crystal & symmetry & case & method & result \\
\hline
Fe3CoPt3Ni5 & Pmm2 & - & DFT-PBEsol & magnetization M 1.20 μB/atom \\
Mg2YPO6 & Cc & - & DFT-PBE & average volume per atom 11.6 Å3/atom \\
TaV4N5 & R-3m & at 8 GPa & DFT-PBEsol & a 2.909 Å; unit cell dimension c 35.63 Å; crystal density 8.674 g/cm³; ⟨dNN⟩ 2.045 Å \\
AuCdGa4 & Pmn2_1 & - & PET-OMat-S (machine-learned potential) & average volume per atom 20.4 Å3/atom \\